Computed values

* (101) face of alpha-cristobalite SiO2 carrying 4.9 hydroxyls per square nanometre as single silanols, C atom (in C7H11HfO2; bonded to H, 2 C and Hf; one of 4 alike) of the adsorbed product of the step O-Hf(MeCp)2(OMe)* + H2O → O-Hf(MeCp)(OH)(OMe)* + MeCpH (earlier: Hf(MeCp)2Me(OMe) binds at O-H and loses Me as CH4), coverage 0.61 × 10¹⁴ cm⁻²: HSE06 ΔSCF on r2SCAN+rVV10 geometries (remark: its lab check passed, but had no case like this; the product may have lower forms) BE(C 1s) relative to E_vac of the surface prior to adsorption (single-line experimental calibration) 290.51 eV